Relaxed structures from a DFT study of interstitial Zn at the Ga core of the 30° Shockley partial in GaP (F-43m)

They can include metastable forms and reference structures, such as a clean host or a free molecule. Learned potentials proposed many of the starting structures, and made any amorphous part.

The defect in the perfect supercell (Ga288P288Zn, charge +1, net moment 1 μB), relaxed in r2SCAN:
577
Lattice="20.0321 -18.8864 0 20.0321 18.8864 0 0 0 15.4207" pbc="T T T"
P 20.033 -16.522 0
Ga 22.259 -15.739 0
P 15.58 -13.376 0
P 22.255 -13.378 0
Ga 17.805 -12.59 0
Ga 24.479 -12.595 0
P 11.129 -10.229 0
P 17.804 -10.23 0
P 24.475 -10.232 0
Ga 13.354 -9.443 0
Ga 20.027 -9.443 0
Ga 26.695 -9.447 0
Zn 31.163 -7.87 0.003
P 13.354 -7.083 0
P 20.027 -7.082 0
P 26.671 -7.085 0
Ga 8.905 -6.297 0
Ga 15.578 -6.297 0
Ga 22.248 -6.292 0
Ga 28.85 -6.235 0
P 8.904 -3.936 0
P 15.58 -3.937 0
P 22.253 -3.933 0
P 28.925 -3.897 0
P 35.626 -3.912 0
Ga 4.454 -3.15 0
Ga 11.129 -3.152 0
Ga 17.804 -3.149 0
Ga 24.475 -3.141 0
Ga 31.16 -3.132 0
P 4.45 -0.79 0
P 11.129 -0.79 0
P 17.806 -0.788 0
P 24.481 -0.783 0
P 31.16 -0.777 0
P 37.845 -0.777 0
Ga 0.007 0.006 0
Ga 6.676 -0.009 0
Ga 13.355 -0.009 0
Ga 20.03 0 0
Ga 26.704 0.008 0
Ga 33.39 0.008 0
P 6.671 2.351 0
P 13.357 2.354 0
P 20.032 2.36 0
P 26.708 2.366 0
P 33.387 2.365 0
Ga 8.897 3.126 0
Ga 15.583 3.138 0
Ga 22.258 3.149 0
Ga 28.934 3.152 0
Ga 35.614 3.151 0
P 8.887 5.489 0
P 15.586 5.502 0
P 22.259 5.509 0
P 28.935 5.511 0
Ga 11.129 6.191 -0.001
Ga 17.813 6.291 0
Ga 24.485 6.298 0
Ga 31.161 6.298 0
P 11.129 8.605 0
P 17.814 8.653 0
P 24.485 8.657 0
Ga 20.042 9.444 0
Ga 26.712 9.444 0
P 13.404 11.822 -0.001
P 20.039 11.804 0
P 26.711 11.804 0
Ga 15.68 12.627 -0.001
Ga 22.266 12.592 0
P 22.26 14.952 0
Ga 17.825 15.753 0
Ga 18.921 -15.736 1.928
P 18.918 -13.376 1.928
P 25.588 -13.385 1.928
Ga 14.467 -12.589 1.928
Ga 21.142 -12.591 1.928
P 14.466 -10.229 1.927
P 21.14 -10.23 1.928
P 27.79 -10.246 1.934
Ga 10.017 -9.443 1.927
Ga 16.691 -9.443 1.927
Ga 23.362 -9.443 1.929
P 10.016 -7.083 1.927
P 16.691 -7.083 1.927
P 23.358 -7.082 1.93
Ga 12.241 -6.297 1.927
Ga 18.914 -6.295 1.928
Ga 25.573 -6.286 1.937
P 5.566 -3.936 1.928
P 12.242 -3.936 1.927
P 18.917 -3.935 1.927
P 25.589 -3.929 1.929
P 32.279 -3.897 1.935
Ga 7.792 -3.151 1.928
Ga 14.467 -3.152 1.927
Ga 21.14 -3.146 1.928
Ga 27.806 -3.129 1.938
Ga 34.517 -3.13 1.933
P 1.114 -0.786 1.928
P 7.79 -0.79 1.928
P 14.468 -0.791 1.928
P 21.143 -0.786 1.928
P 27.818 -0.775 1.93
P 34.504 -0.775 1.928
Ga 3.34 -0.002 1.928
Ga 10.016 -0.008 1.928
Ga 16.693 -0.004 1.928
Ga 23.367 0.003 1.928
Ga 30.045 0.009 1.929
Ga 36.732 0.008 1.929
P 3.336 2.358 1.928
P 10.015 2.354 1.929
P 16.695 2.357 1.928
P 23.37 2.363 1.927
P 30.047 2.366 1.928
P 36.727 2.366 1.928
Ga 5.561 3.139 1.929
Ga 12.245 3.125 1.933
Ga 18.921 3.145 1.927
Ga 25.595 3.152 1.928
Ga 32.274 3.152 1.928
P 12.25 5.489 1.94
P 18.922 5.507 1.928
P 25.596 5.511 1.927
P 32.273 5.511 1.927
Ga 7.78 6.274 1.933
Ga 14.478 6.274 1.932
Ga 21.148 6.295 1.927
Ga 27.822 6.298 1.927
P 21.149 8.656 1.928
P 27.823 8.657 1.927
Ga 16.717 9.441 1.931
Ga 23.375 9.445 1.927
P 16.715 11.803 1.94
P 23.375 11.805 1.928
Ga 18.942 12.595 1.933
Ga 25.601 12.591 1.928
P 18.925 14.955 1.929
Ga 21.152 15.741 1.928
P 30.024 -7.065 1.966
Ga 32.315 -6.234 1.996
P 14.491 8.64 1.95
Ga 9.974 9.384 1.997
P 20.031 -16.525 3.855
Ga 22.257 -15.74 3.856
P 15.58 -13.376 3.855
P 22.254 -13.379 3.856
Ga 17.805 -12.59 3.855
Ga 24.478 -12.595 3.858
P 11.129 -10.229 3.855
P 17.804 -10.23 3.855
P 24.472 -10.232 3.858
Ga 13.354 -9.443 3.855
Ga 20.027 -9.443 3.855
Ga 26.691 -9.445 3.87
P 13.354 -7.083 3.855
P 20.025 -7.082 3.856
P 26.684 -7.083 3.863
Ga 8.905 -6.297 3.855
Ga 15.578 -6.297 3.855
Ga 22.246 -6.292 3.858
Ga 28.883 -6.258 3.931
P 8.904 -3.936 3.855
P 15.58 -3.937 3.855
P 22.253 -3.933 3.856
P 28.928 -3.91 3.864
P 35.618 -3.929 3.859
Ga 11.129 -3.152 3.855
Ga 4.456 -3.148 3.856
Ga 17.804 -3.149 3.855
Ga 24.475 -3.141 3.858
Ga 31.157 -3.129 3.87
P 4.452 -0.788 3.855
P 11.129 -0.791 3.856
P 17.806 -0.788 3.855
P 24.48 -0.783 3.856
P 31.159 -0.775 3.858
P 37.841 -0.784 3.856
Ga 0.003 0.002 3.856
Ga 6.678 -0.004 3.856
Ga 13.356 -0.011 3.857
Ga 20.03 0 3.855
Ga 26.703 0.01 3.858
Ga 33.389 0.008 3.858
P 6.676 2.357 3.856
P 13.359 2.35 3.86
P 20.032 2.361 3.855
P 26.707 2.367 3.856
P 33.387 2.366 3.856
Ga 8.902 3.137 3.857
Ga 15.584 3.138 3.857
Ga 22.257 3.149 3.855
Ga 28.934 3.153 3.855
Ga 35.613 3.152 3.856
P 8.901 5.502 3.858
P 15.586 5.5 3.86
P 22.259 5.509 3.855
P 28.935 5.511 3.855
Ga 11.128 6.272 3.864
Ga 17.812 6.292 3.856
Ga 24.485 6.298 3.855
Ga 31.161 6.298 3.855
P 11.14 8.639 3.883
P 17.816 8.654 3.86
P 24.486 8.658 3.855
Ga 13.361 9.439 3.863
Ga 20.043 9.444 3.857
Ga 26.712 9.444 3.855
P 13.375 11.801 3.882
P 20.044 11.804 3.86
P 26.712 11.804 3.855
Ga 15.601 12.6 3.864
Ga 22.269 12.593 3.857
P 22.262 14.953 3.856
Ga 17.816 15.744 3.857
Ga 18.919 -15.738 5.783
P 18.917 -13.378 5.783
P 25.594 -13.38 5.783
Ga 14.467 -12.589 5.783
Ga 21.141 -12.592 5.783
P 14.466 -10.229 5.783
P 21.138 -10.231 5.784
P 27.817 -10.233 5.786
Ga 10.017 -9.443 5.783
Ga 16.691 -9.443 5.782
Ga 23.36 -9.443 5.786
Ga 30.038 -9.446 5.796
P 10.017 -7.083 5.782
P 16.689 -7.083 5.782
P 23.357 -7.082 5.786
P 30.05 -7.084 5.796
Ga 12.242 -6.297 5.782
Ga 18.912 -6.295 5.782
Ga 25.576 -6.29 5.792
Ga 32.273 -6.285 5.795
P 5.567 -3.935 5.783
P 12.242 -3.937 5.783
P 18.916 -3.935 5.782
P 25.59 -3.93 5.785
P 32.275 -3.928 5.786
Ga 7.793 -3.15 5.783
Ga 14.468 -3.153 5.783
Ga 21.139 -3.146 5.783
Ga 27.809 -3.13 5.793
Ga 34.504 -3.14 5.786
P 1.114 -0.786 5.783
P 7.791 -0.789 5.783
P 14.469 -0.793 5.784
P 21.143 -0.786 5.782
P 27.817 -0.774 5.786
P 34.501 -0.782 5.784
Ga 3.341 -0.001 5.783
Ga 10.017 -0.006 5.783
Ga 16.694 -0.005 5.783
Ga 23.366 0.004 5.783
Ga 30.044 0.011 5.786
Ga 36.728 0.004 5.783
P 3.338 2.36 5.783
P 10.016 2.356 5.784
P 16.696 2.357 5.784
P 23.37 2.363 5.782
P 30.047 2.368 5.784
P 36.725 2.363 5.783
Ga 5.563 3.144 5.783
Ga 12.243 3.136 5.785
Ga 18.921 3.146 5.783
Ga 25.594 3.154 5.782
Ga 32.273 3.153 5.783
P 12.246 5.499 5.787
P 18.922 5.507 5.783
P 25.596 5.513 5.782
P 32.273 5.511 5.783
Ga 7.785 6.289 5.785
Ga 14.471 6.289 5.784
Ga 21.148 6.295 5.783
Ga 27.822 6.298 5.782
P 14.473 8.653 5.786
P 21.15 8.656 5.784
P 27.823 8.658 5.782
Ga 16.701 9.443 5.784
Ga 23.376 9.444 5.783
P 16.704 11.804 5.787
P 23.377 11.804 5.784
Ga 18.931 12.594 5.785
Ga 25.603 12.591 5.783
P 18.924 14.954 5.784
Ga 21.151 15.741 5.783
P 20.032 -16.525 7.71
Ga 22.257 -15.74 7.71
P 15.579 -13.377 7.71
P 22.255 -13.379 7.71
Ga 17.804 -12.591 7.71
Ga 24.479 -12.593 7.71
P 11.129 -10.229 7.71
P 17.802 -10.231 7.71
P 24.478 -10.231 7.71
Ga 13.354 -9.443 7.71
Ga 20.025 -9.443 7.71
Ga 26.699 -9.442 7.71
P 13.354 -7.083 7.71
P 20.022 -7.083 7.71
P 26.702 -7.081 7.71
Ga 8.906 -6.296 7.71
Ga 15.578 -6.298 7.71
Ga 22.242 -6.292 7.711
Ga 28.924 -6.287 7.71
P 8.905 -3.936 7.71
P 15.58 -3.938 7.71
P 22.252 -3.933 7.71
P 28.932 -3.928 7.711
P 35.616 -3.932 7.71
Ga 11.13 -3.151 7.71
Ga 4.455 -3.148 7.71
Ga 17.804 -3.15 7.71
Ga 24.474 -3.141 7.711
Ga 31.156 -3.138 7.711
P 4.453 -0.787 7.71
P 11.13 -0.79 7.71
P 17.806 -0.789 7.71
P 24.48 -0.782 7.71
P 31.16 -0.781 7.71
P 37.84 -0.785 7.71
Ga 0.003 0.001 7.71
Ga 6.678 -0.003 7.71
Ga 13.356 -0.008 7.71
Ga 20.03 0 7.71
Ga 26.702 0.013 7.711
Ga 33.387 0.006 7.71
P 6.677 2.359 7.71
P 13.358 2.354 7.71
P 20.033 2.36 7.71
P 26.706 2.37 7.71
P 33.386 2.364 7.71
Ga 8.902 3.141 7.71
Ga 15.582 3.142 7.71
Ga 22.258 3.149 7.71
Ga 28.933 3.155 7.71
Ga 35.612 3.15 7.71
P 8.902 5.505 7.71
P 15.584 5.505 7.71
P 22.26 5.509 7.71
P 28.935 5.513 7.71
Ga 11.127 6.287 7.71
Ga 17.81 6.293 7.71
Ga 24.485 6.298 7.71
Ga 31.161 6.298 7.71
P 11.131 8.652 7.71
P 17.811 8.655 7.71
P 24.487 8.658 7.71
Ga 13.356 9.443 7.71
Ga 20.039 9.444 7.71
Ga 26.713 9.444 7.71
P 13.36 11.804 7.71
P 20.04 11.804 7.71
P 26.714 11.804 7.71
Ga 15.588 12.596 7.71
Ga 22.266 12.592 7.71
P 22.261 14.953 7.71
Ga 17.812 15.743 7.71
Ga 18.919 -15.738 9.638
P 18.917 -13.378 9.638
P 25.594 -13.38 9.637
Ga 14.467 -12.589 9.638
Ga 21.141 -12.592 9.637
P 14.466 -10.23 9.638
P 21.138 -10.231 9.637
P 27.817 -10.233 9.635
Ga 10.017 -9.443 9.638
Ga 16.691 -9.443 9.638
Ga 23.36 -9.443 9.635
Ga 30.038 -9.446 9.624
P 10.017 -7.083 9.638
P 16.689 -7.083 9.638
P 23.357 -7.082 9.635
P 30.05 -7.084 9.626
Ga 12.242 -6.297 9.638
Ga 18.912 -6.295 9.638
Ga 25.576 -6.29 9.629
Ga 32.273 -6.285 9.624
P 5.567 -3.935 9.637
P 12.242 -3.937 9.638
P 18.916 -3.935 9.638
P 25.59 -3.93 9.636
P 32.275 -3.928 9.635
Ga 7.793 -3.15 9.638
Ga 14.468 -3.153 9.637
Ga 21.139 -3.145 9.638
Ga 27.81 -3.13 9.629
Ga 34.504 -3.14 9.635
P 1.114 -0.786 9.638
P 7.791 -0.789 9.637
P 14.469 -0.793 9.637
P 21.143 -0.786 9.638
P 27.818 -0.774 9.635
P 34.501 -0.783 9.637
Ga 3.341 -0.001 9.637
Ga 10.017 -0.006 9.637
Ga 16.694 -0.005 9.637
Ga 23.366 0.004 9.638
Ga 30.044 0.011 9.635
Ga 36.728 0.004 9.637
P 3.338 2.36 9.638
P 10.017 2.356 9.637
P 16.696 2.357 9.636
P 23.37 2.363 9.638
P 30.047 2.368 9.637
P 36.725 2.363 9.638
Ga 5.563 3.144 9.637
Ga 12.243 3.136 9.635
Ga 18.921 3.145 9.637
Ga 25.594 3.154 9.638
Ga 32.273 3.152 9.637
P 12.246 5.499 9.633
P 18.922 5.507 9.636
P 25.596 5.513 9.638
P 32.273 5.511 9.638
Ga 7.785 6.289 9.635
Ga 14.471 6.289 9.636
Ga 21.149 6.295 9.637
Ga 27.822 6.298 9.638
P 14.473 8.653 9.634
P 21.151 8.656 9.636
P 27.823 8.658 9.638
Ga 16.701 9.443 9.636
Ga 23.376 9.444 9.637
P 16.704 11.804 9.633
P 23.377 11.805 9.636
Ga 18.931 12.594 9.635
Ga 25.603 12.591 9.637
P 18.924 14.954 9.637
Ga 21.151 15.741 9.637
Ga 28.884 -6.259 11.492
P 11.14 8.638 11.537
P 13.376 11.8 11.536
P 20.032 -16.525 11.565
Ga 22.257 -15.74 11.565
P 15.58 -13.376 11.565
P 22.254 -13.379 11.565
Ga 17.805 -12.59 11.565
Ga 24.478 -12.595 11.563
P 11.129 -10.229 11.566
P 17.804 -10.23 11.566
P 24.472 -10.232 11.562
Ga 13.354 -9.443 11.566
Ga 20.027 -9.443 11.565
Ga 26.691 -9.445 11.551
P 13.354 -7.083 11.566
P 20.025 -7.082 11.565
P 26.685 -7.083 11.558
Ga 8.905 -6.297 11.565
Ga 15.578 -6.297 11.566
Ga 22.246 -6.293 11.563
P 8.904 -3.936 11.565
P 15.58 -3.937 11.566
P 22.253 -3.933 11.565
P 28.928 -3.911 11.558
P 35.618 -3.929 11.562
Ga 11.129 -3.152 11.565
Ga 4.456 -3.148 11.565
Ga 17.804 -3.149 11.566
Ga 24.475 -3.141 11.563
Ga 31.157 -3.129 11.551
P 4.452 -0.788 11.565
P 11.129 -0.791 11.565
P 17.806 -0.788 11.566
P 24.48 -0.783 11.565
P 31.159 -0.775 11.562
P 37.841 -0.784 11.565
Ga 0.003 0.002 11.565
Ga 6.678 -0.004 11.565
Ga 13.356 -0.011 11.563
Ga 20.03 0 11.566
Ga 26.703 0.01 11.563
Ga 33.389 0.008 11.563
P 13.359 2.35 11.56
P 6.676 2.357 11.565
P 20.032 2.361 11.565
P 26.707 2.367 11.565
P 33.387 2.365 11.565
Ga 8.902 3.137 11.564
Ga 15.584 3.138 11.563
Ga 22.257 3.149 11.566
Ga 28.934 3.153 11.565
Ga 35.613 3.152 11.565
P 8.901 5.502 11.562
P 15.587 5.5 11.56
P 22.259 5.509 11.565
P 28.935 5.511 11.566
Ga 11.128 6.272 11.556
Ga 17.813 6.291 11.564
Ga 24.485 6.298 11.566
Ga 31.161 6.298 11.566
P 17.817 8.654 11.56
P 24.486 8.658 11.565
Ga 13.362 9.438 11.557
Ga 20.043 9.443 11.563
Ga 26.712 9.444 11.566
P 20.044 11.804 11.56
P 26.712 11.804 11.565
Ga 15.603 12.6 11.556
Ga 22.269 12.593 11.563
P 22.262 14.953 11.565
Ga 17.816 15.744 11.564
Ga 32.316 -6.236 13.422
Ga 9.975 9.385 13.423
Ga 18.921 -15.736 13.493
P 18.918 -13.376 13.493
P 25.589 -13.385 13.492
Ga 14.467 -12.589 13.493
Ga 21.142 -12.591 13.493
P 14.466 -10.23 13.493
P 21.141 -10.23 13.493
P 27.79 -10.246 13.487
Ga 10.017 -9.443 13.493
Ga 16.691 -9.443 13.493
Ga 23.362 -9.443 13.491
P 10.016 -7.083 13.493
P 16.691 -7.083 13.493
P 23.358 -7.082 13.491
P 30.026 -7.066 13.456
Ga 12.241 -6.297 13.493
Ga 18.914 -6.295 13.493
Ga 25.573 -6.286 13.484
P 5.566 -3.936 13.493
P 12.242 -3.936 13.493
P 18.917 -3.935 13.493
P 25.589 -3.929 13.492
P 32.278 -3.898 13.487
Ga 7.792 -3.151 13.493
Ga 14.467 -3.152 13.493
Ga 21.14 -3.146 13.493
Ga 27.806 -3.129 13.484
Ga 34.517 -3.13 13.488
P 1.114 -0.786 13.493
P 7.79 -0.79 13.493
P 14.468 -0.791 13.493
P 21.143 -0.786 13.493
P 27.818 -0.775 13.491
P 34.504 -0.776 13.492
Ga 3.34 -0.002 13.492
Ga 10.016 -0.009 13.492
Ga 16.693 -0.004 13.493
Ga 23.367 0.003 13.493
Ga 30.045 0.008 13.491
Ga 36.732 0.008 13.492
P 3.336 2.359 13.493
P 10.015 2.354 13.492
P 16.695 2.357 13.492
P 23.37 2.363 13.493
P 30.047 2.366 13.493
P 36.727 2.366 13.493
Ga 5.561 3.139 13.492
Ga 12.245 3.125 13.488
Ga 18.921 3.145 13.493
Ga 25.595 3.152 13.493
Ga 32.274 3.152 13.493
P 12.251 5.488 13.479
P 18.922 5.507 13.492
P 25.596 5.511 13.493
P 32.273 5.511 13.493
Ga 7.78 6.274 13.488
Ga 14.478 6.273 13.488
Ga 21.148 6.295 13.493
Ga 27.822 6.298 13.493
P 14.492 8.639 13.469
P 21.149 8.656 13.492
P 27.823 8.657 13.493
Ga 16.719 9.441 13.488
Ga 23.375 9.445 13.493
P 16.716 11.803 13.479
P 23.375 11.805 13.493
Ga 18.942 12.595 13.488
Ga 25.601 12.591 13.493
P 18.925 14.955 13.492
Ga 21.152 15.741 13.492
Ga 13.438 9.385 15.419
